Calculated properties

crystal & symmetry & method & result \\
\hline
orthorhombic C$_3$H$_2$F$_3$N & P2$_1$2$_1$2$_1$, no. 19 & HSE06 hybrid DFT & calculated E$_g$^dir 8.06 eV; bandgap calculated with spin–orbit coupling (SOC) 8.06 eV \\
cubic Cs$_2$ZnMnCl$_6$ & Fm-3m, no. 225 & r²SCAN+U+rVV10 & energy above hull (E$_{hull}$) 28 meV per atom; calculated density 3.91 g/cm³ \\
hexagonal Ti$_3$V$_2$P$_3$ & P6$_3$/mcm, no. 193 & r2SCAN meta-GGA & width of the hyperbolic frequency range 0.00 eV; mean imaginary part of the interband dielectric function from 800 to 2500 nm 46 \\
Cu4Au3Ga & Immm & r2SCAN meta-GGA & CIE L* 84; CIE 1976 a* coordinate 5; b* 9; metric chroma C*$_{ab}$ 10 \\
orthorhombic CoSbSe & Pmn2$_1$, no. 31 & r2SCAN meta-GGA & optical absorption per unit volume of a small spherical particle in water between 400 and 700 nm 8.0 μm²/μm³; optical absorption per unit volume of a small spherical particle in water between 700 and 1350 nm 1.5 μm²/μm³ \\
Pt15ZnSn4 & P4/mmm & r2SCAN meta-GGA & CIE L* 84; CIE 1976 a* coordinate -3; b* 2; metric chroma C*$_{ab}$ 4 \\
rhombohedral Bi$_2$CuUS$_6$ & R3, no. 146 & r²SCAN+rVV10 & absolute difference between majority- and minority-spin VBM energies 0.03 eV; width of the fully spin-polarized energy window above the CBM 0.43 eV \\
MgRh2IrB & P4/mmm & r2SCAN meta-GGA & CIE L* 81; CIE 1976 a* coordinate -3; b* 2; metric chroma C*$_{ab}$ 3 \\